Simulation summary

Calculations on one helium atom introduced into the amorphous Ti$_{35}$Al$_{15}$N$_{50}$ structure (in one cell, at the highest saddle of the easiest endless path, with nearby atoms N 1.95, N 2.04, Ti 2.18, Ti 2.27, Ti 2.60 Å away, without zero-point energy) with RPBE on rescaled r2SCAN geometries (remark: not checked against measurements; for H in metallic glasses such barriers are mostly above the measured ones; a learned potential made the glass) yield an activation energy of permeation per atom, from He gas of 2.70 eV.
Calculations on an extra H atom in amorphous Ru37Ta37N26 (in one cell, at the highest saddle of the easiest endless path, with nearby atoms Ru 1.68, Ru 1.69, Ta 1.89 Å away, without zero-point energy) with DFT (r2SCAN) (remark: not checked against measurements; for H in metallic glasses such barriers are mostly above the measured ones; a learned potential made the glass) yield an E$_a$,perm (per atom, vs. H$_2$ gas) of 0.53 eV and a diffusion activation energy of 0.86 eV.